r2SCAN + T-matrix and Boltzmann transport run on 4H-SiC (P63mc), O on C's site, 4H polytype, hexagonal (h) C site, charge +2, no free-carrier scattering, 1e20 defects/cm³, averaged over directions (remark: this method missed its lab check on dopants that give free carriers; the defect's scattering is probably a little low) finished: lattice thermal conductivity at 300 K (free paths limited by boundaries to 20 nm) = 27.2 W/(m K), lattice thermal conductivity at 300 K (free paths limited by boundaries to 100 nm) = 62.9 W/(m K), lattice thermal conductivity at 300 K (free paths limited by boundaries to 1000 nm) = 120 W/(m K)
r²SCAN run on amorphous InGaZnO4 quenched at 270 K/ps, O atom (neighbours Zn at 1.88 Å (which has 3 O), In at 2.04 Å (3 O), In at 2.08 Å (5 O); 2.81 Å from the defect) at an O vacancy holding one H (charge 0; as H on metal; the missing O was bonded to 1 In, 1 Ga and 2 Zn; nearest metals Ga at 1.9 Å, Zn at 2.4 Å, Zn at 2.5 Å, In at 2.9 Å and Ga at 3.4 Å) (remark: not checked against measurements; a learned potential made the glass; this form is never the stable one in HSE06) finished: isotropic ¹⁷O hyperfine coupling = -30.8 MHz, principal ¹⁷O hyperfine value (smallest in size) = -20.6 MHz, principal ¹⁷O hyperfine value (middle in size) = -21.0 MHz, principal ¹⁷O hyperfine value (largest in size) = -50.9 MHz